Computed values

- WGeSiO6 (P2): PBE calculated band gap Eg 0.64 eV